{"formula": "(111)-oriented polar orthorhombic Hf0.5Zr0.5O2 (space group Pca2_1) between short-circuited (0001)-oriented ruthenium electrodes", "case": "6 cation planes thick, ordered alloy, hcp Ru strained to fit the film, abrupt single-domain model, polarization counted from cubic fluorite, with Ge in place of all the outermost cations at its top interface, polarized away from the top interface, at the interface that the polarization points toward", "xc": "r2SCAN+rVV10", "remark": "not checked against measurements", "interfacial O–Ru contact density (O in the film, Ru in the electrode) [per nm²]": 6.6, "smallest interatomic separation between film-side O and electrode-side Ru [angstrom]": 2.05, "average contact length d_avg from oxygen in the film to ruthenium in the electrode [angstrom]": 2.09, "interfacial Zr–Ru contact density (Zr in the film, Ru in the electrode) [per nm²]": 17.7, "smallest interatomic separation between film-side Zr and electrode-side Ru [angstrom]": 2.99, "average contact length d_avg from zirconium in the film to ruthenium in the electrode [angstrom]": 3.43}